First-principles data

Task: estimate the rev-vdW-DF2 result for Fe2Co5Ni3 [P3m1].
Answer: density of states within about 0.4 eV of the Fermi level 1.399 states/eV per atom, spin polarisation near the Fermi level -23.63 % and largest spin moment on one atom 2.046 μB

Q: What does r²SCAN give for TiSnS4 [P21/c]?
A: The volume is 19.4 Å³ per atom.

Q: What does SevenNet-0 (machine-learned potential) give for LaYMg5Cd [P4/mmm]?
A: The shear modulus (Hill average) is 12.71 GPa, the Young's modulus (Hill average) is 34.62 GPa, the elastic constant C11 is 61.76 GPa, the elastic constant C12 is 25.36 GPa, the elastic constant C13 is 36.82 GPa and the elastic constant C33 is 53.59 GPa.

Q: What does HSE06+D3(BJ) give for As replacing S (site 5 of 6) in HfZrPtS6 [P3m1] (substitution level 1/24)?
A: The theoretical widest gap near the Fermi level is 0.487 eV, the theoretical gap between filled and empty levels is 0.487 eV, the net spin moment of the cell is 1 μB and the largest spin moment on one atom is 0.226 μB.

Q: What does GGA-PBEsol give for the (110) surface of RuRh3 [P4/mmm] (3.8 Å film)?
A: The work function is 5.25 eV.

Task: estimate the LC-ωPBE result for a neutral Ca vacancy in CaCrF6 [R-3] (32-atom cell).
Answer: theoretical gap between filled and empty levels 0.821 eV, net spin moment of the cell 6 μB and largest spin moment on one atom 1.717 μB

Task: estimate the TM result for a neutral Mg self-interstitial in MgYSn2 [I-42m] (32-atom simulation cell).
Answer: density of states within about 0.4 eV of the Fermi level 0.310 states/eV per atom

Task: estimate the r²SCAN result for a neutral vacant Ge site in SrRhGe2Si [I4mm] (supercell size: 25 atoms, reference: pure elements).
Answer: defect formation energy 1.68 eV

Q: What does HSE06+D3 give for a 2D form of La2GeI2 [R-3m] (2 ML)?
A: The electron affinity is 4.41 eV.

Q: What does LDA give for the (100) face of Zr4NiGe [I422] (13.0 Å thick film)?
A: The work function is 3.30 eV.

Q: What does r²SCAN give for the (100) face of Zr4Ag3 [I4/mmm] (5.0 Å thick film)?
A: The theoretical band gap is 0.00 eV.

Q: What does SevenNet-0 (machine-learned potential) give for Ti7AlO12 [P1]?
A: The volume is 10.1 Å³ per atom.

Task: estimate the r2SCAN+rVV10 result for a neutral vacant Se site (next to 3 Mo) in W3MoSe4Te4 [P-6m2] (48-atom simulation cell).
Answer: mean outward shift of the defect site's first shell of neighbours -0.019 Å and largest shift of a host atom 0.066 Å

Task: estimate the r²SCAN result for the (110) face of YMnAu4 [P4/mmm] (7.5 Å thick film).
Answer: net moment 0.78 μB per atom

Task: estimate the r²SCAN result for Ti substituting for Y in YFeAl4 [Pmma] (1 in 4).
Answer: substitution energy 1.44 eV

Q: What does WC give for V8Ru [I4/mmm] (remark: doubtful: it includes the strain energy of another functional's geometry)?
A: The energy of formation is -0.16 eV per atom.